First-principles data

We ran DFT (PBEsol) on the (0 0 1) face of Ta$_2$NbC$_3$ (tantalum niobium carbide) (Immm) (4.8 Å film) and found that its E$_{surf}$ is 3.97 J/m^2.

When the point defect Ni$_{\mathrm{Pd}}$ in Pt-Pd compound Pt$_3$Pd$_2$ (C2/m) (1 in 12) is calculated with DFT (PBE) (remark: doubtful), the electronic DOS in a window of about ±0.4 eV centered on the Fermi energy is 1.495 states/eV per atom and the near-E$_F$ spin polarization is -5.97 %.

We ran DFT (PBEsol) on a film, in (111) orientation, of strontium fluoride (about 10 Å thick) and found that its lattice parameter a is 4.071 angstrom and its avg. NN distance r$_{NN}$ is 2.483 angstrom.

We ran DFT (PBE) on the point defect Mo$_{\mathrm{V}}$ in calcium metavanadate (C2/m) (25% Mo) and found that its lattice parameter a is 10.98 angstrom, its b-axis length is 3.736 angstrom, its lattice constant c is 7.213 angstrom, its average of the 5 shortest interatomic distances from the doping site is 1.884 angstrom and its relative change in volume per atom is 2.900 %.

We ran SevenNet-l3i5+D3(BJ) (machine-learned potential) on Ga$_2$AlInAs$_3$Sb (Cm) and found that its ΔH$_f$ is -0.22 eV/atom.

We ran DFT (PBEsol) on the point defect Mg$_{\mathrm{Si}}$ (site 1 of 7) in ordered Sn$_{0.125}$Si$_{0.875}$ (P3m1) (1 in 28) and found that its lattice parameter a is 3.917 angstrom, its lattice constant c is 13.19 angstrom, its average of the 4 shortest interatomic distances from the doping site is 2.559 angstrom and its relative change in volume per atom is 1.638 %.

As measured, HgLi3 (Fm-3m) has a = 6.597 Å (BiF3 type). We ran DFT (PBE) on the Hg-Li compound HgLi$_3$ (Fm$\bar{3}$m) and found that its lattice parameter a is 6.532 angstrom, its density is 5.276 g/cm³, its avg. NN distance r$_{NN}$ is 2.829 angstrom and its average distance between Hg and its 8 nearest neighbours is 2.829 angstrom.

We ran hybrid DFT (HSE06) on the (1 0 0) face of ordered In$_{0.5}$Ga$_{0.5}$Sb (Pmn2$_1$) (4.4 Å film) and found that its electron affinity χ is 3.51 eV.

We ran DFT (PBE) on a film, in (11$\bar{2}$0) orientation, of cesium oxide (about 8 Å thick) and found that its electron affinity χ is 1.43 eV.

When the point defect S$_{\mathrm{N}}$ (site 5 of 6) in GaAl$_2$N$_3$ (gallium aluminum nitride) (P3m1) (1 in 24) is calculated with TASK, the net spin magnetization integrated over the cell is 1 Bohr magnetons and the maximum atom-resolved spin moment is 0.068 Bohr magnetons.

When ordered Ta$_{0.5}$Nb$_{0.5}$C (R$\bar{3}$m) is calculated with optB86b-vdW, the electronic DOS in a window of about ±0.2 eV centered on the Fermi energy is 0.346 states/eV per atom and the average electron speed at the Fermi level is 7.384 10⁵ m/s.

Experiment gives bulk CuInSe2 (chalcopyrite, I-42d) a band gap of 1.04 eV (300 K). We ran DFT (r2SCAN) on the (110) surface of chalcopyrite CuInSe2 (I-42d) (4.1 Å film) and found that its calculated electronic band gap is 1.65 eV.